cubic SrSiO<sub>3</sub> (strontium metasilicate) (#221) (-1.5% uniaxial deformation along [110]) was studied in rigid-ion Morse (force field), where its strain-induced change in total energy equals 1.713 meV atom⁻¹ and its uniaxial stress σ (positive in tension) equals -3.556 GPa.

rhombohedral MgTe (magnesium telluride) (#160) (-1% equibiaxial strain in (0001)) was studied in mBEEF, where its strain-induced change in total energy equals 1.561 meV atom⁻¹ and its average in-plane stress (tensile positive) equals -0.743 GPa.

Within MACE-MPA-0 (machine-learned potential), tetragonal Ag<sub>2</sub>HgGeTe<sub>4</sub> (#82) (+0.75% equibiaxial strain in (001)) is found to have a strain-induced change in total energy of 0.349 meV atom⁻¹ and an average in-plane stress (tensile positive) of 0.222 GPa.

Within WC, Y3Rh2Ag (P4/mmm) (-0.75% biaxial strain in the (001) plane) is found to have a strain-induced change in total energy of 1.125 meV atom⁻¹ and an average in-plane stress (tensile positive) of -1.088 GPa.

BaSrAl2Ga2O8 (P-3) (+1% biaxial strain in the (0001) plane) was studied in r²SCAN, where its strain-induced change in total energy equals 2.040 meV atom⁻¹ and its average in-plane stress (tensile positive) equals 2.299 GPa.

Within r²SCAN, trigonal Zn<sub>3</sub>S<sub>2</sub>Te (#156) (-1.5% equibiaxial strain in (0001)) is found to have a strain-induced change in total energy of 4.603 meV atom⁻¹ and an average in-plane stress (tensile positive) of -2.191 GPa.

2H-tungsten(IV) sulfide ([0001], [1-100] shear strain component = +6.75%) was studied in PET-MAD-S 1.6+D3(BJ) (machine-learned potential), where its strain-induced change in total energy equals -2.955 meV atom⁻¹ and its tangential stress equals 0.474 GPa.

Within r2SCAN+D3(BJ), trigonal Sn<sub>3</sub>S<sub>2</sub>Se<sub>4</sub> (#156) (-0.5% uniaxial deformation along [0001]) is found to have a strain-induced change in total energy of 0.055 meV atom⁻¹ and a uniaxial stress σ (positive in tension) of -0.134 GPa.

SrCuO6I (P312) (+1.5% uniaxial strain along [1-100]) was studied in PBEsol (remark: doubtful: two programs disagree under PBEsol), where its strain-induced change in total energy equals 1.227 meV atom⁻¹ and its uniaxial stress σ (positive in tension) equals 1.937 GPa.

BeZn4SeTe4 (Imm2) (+1.5% biaxial strain in the (001) plane) was studied in r²SCAN, where its strain-induced change in total energy equals 2.718 meV atom⁻¹ and its average in-plane stress (tensile positive) equals 1.090 GPa.

Within PBEsol, tetragonal GeSi<sub>5</sub> (#119) (-0.8% uniaxial deformation along [001]) is found to have a strain-induced change in total energy of 0.473 meV atom⁻¹ and a uniaxial stress σ (positive in tension) of -0.922 GPa.

Within r²SCAN, rhombohedral Ca<sub>2</sub>LaTaO<sub>6</sub> (#148) (-1.6% equibiaxial strain in (0001)) is found to have a strain-induced change in total energy of 7.329 meV atom⁻¹ and an average in-plane stress (tensile positive) of -5.148 GPa.